Computed values

compound & space group & case & theory & remark & log₁₀ K$_{eq}$ for the pairing reaction X + Y ⇌ XY at 100 °C (dilute limit, concentrations normalized per host atom) & log₁₀ K$_{eq}$ for the pairing reaction X + Y ⇌ XY at 400 °C (dilute limit, concentrations normalized per host atom) \\
\hline
Al & #225 & pair of substitutional molybdenum (replacing aluminum) and interstitial hydrogen atoms, 108-atom host supercell & RPBE on rescaled r2SCAN geometries & not checked against measurements; takes r2SCAN's k-mesh correction, which is too large for this functional; only an order of magnitude, with no vibrational entropy & 2.9 & 2.0 \\
Cu & #225 & C_i–S_Cu defect pair, 108-atom host supercell & r2SCAN & not checked against measurements; only an order of magnitude, with no vibrational entropy & 2.2 & 1.7 \\